Computed values

Q: What does DFT-PBEsol give for a substitutional Hf impurity at the Pu site in PuGa<sub>6</sub> (space group P4/nbm) (site fraction 1/4) (remark: not the ground state)?
A: The density of states N(E) averaged over approximately E<sub>F</sub> ± 0.4 eV is 0.914 states/eV per atom, the spin polarization near the Fermi level is 71.66 %, the total magnetic moment per cell is 16.3 μ_B and the maximum site-projected spin moment is 4.981 μ_B.

Q: What does DFT-HSE06 give for a neutral Rh vacancy defect in ScRhZn<sub>4</sub> (space group F-43m) (simulation box of 24 atoms) (remark: doubtful)?
A: The total magnetic moment per cell is 0.250 μ_B and the maximum site-projected spin moment is 0.056 μ_B.

Task: estimate the PET-MAD-S 1.6 (machine-learned potential) result for MgRh3In2 (space group P4/mmm).
Answer: C<sub>44</sub> 82.04 GPa, ν (Hill average) 0.263, longitudinal sound velocity v<sub>l</sub> (polycrystalline) 4.877 km s⁻¹, polycrystalline transverse sound velocity 2.766 km s⁻¹ and Θ<sub>D</sub> (elastic) 364.3 K

Q: What does DFT (LDA) give for a sheet of ZrSnSSe3 (space group Pm) (1 layer) (remark: doubtful)?
A: The ionisation energy is 6.16 eV.